Q: What does r²SCAN+rVV10 give for C9H16N2O4S (space group P21)?
A: The electric field gradient Vzz at S is -3.63 ×10²¹ V/m², the asymmetry parameter of the electric field gradient at S is 0.26, the modulus of the sulfur nuclear quadrupole coupling e²Qq/h is 6.08 MHz and the highest S NQR frequency is 3.08 MHz.